{"compound": "PbBiBr5", "space_group": "P21/m", "method": "r²SCAN+rVV10", "enthalpy of formation [eV per atom]": -0.88}